DFT results

YFeSi3 (space group I4mm) by r2SCAN (remark: metallic, and in good metals electrons carry most of the heat) → B/G 1.77, longitudinal elastic wave velocity (v$_l$) 6.80 km s⁻¹, transverse sound velocity 3.86 km s⁻¹, mean sound speed 4.29 km s⁻¹, θ$_{Debye}$ 511 K, κ$_{ph}$,min 1.3 W/m·K